Simulation summary

vertical CH/SnSe heterostructure of monolayers | r2SCAN+rVV10 | binding energy Eb 15.7 meV/Å² | van der Waals gap 2.75 Å | interfacial dipole -0.236 eV
CF on SnS2 | r2SCAN+rVV10 | binding energy Eb 12.7 meV/Å² | van der Waals gap 3.05 Å
ScOBr on SnS | r2SCAN+rVV10 | binding energy Eb 11.7 meV/Å² | van der Waals gap 3.52 Å | interfacial dipole -0.0949 eV
vertical PtSeS/PtTeSe heterostructure of monolayers | r2SCAN+rVV10 | binding energy Eb 15.5 meV/Å² | van der Waals gap 3.27 Å | interfacial dipole 0.0809 eV
GeBi2Te4 on CdI2 | r2SCAN+rVV10 | binding energy Eb 11.2 meV/Å² | van der Waals gap 3.77 Å | interfacial dipole 0.0696 eV
vertical PtO2/WTe2 heterostructure of monolayers | r2SCAN+rVV10 (remark: unreliable, as it has next to no gap) | binding energy Eb 18.4 meV/Å² | van der Waals gap 3.14 Å
WSi2N4 on MoS2 | r2SCAN+rVV10 | binding energy Eb 19.5 meV/Å² | van der Waals gap 3.27 Å | interfacial dipole -0.153 eV
vertical InSe/ZrNCl heterostructure of monolayers | r2SCAN+rVV10 | binding energy Eb 11.5 meV/Å² | van der Waals gap 3.46 Å | interfacial dipole 0.0664 eV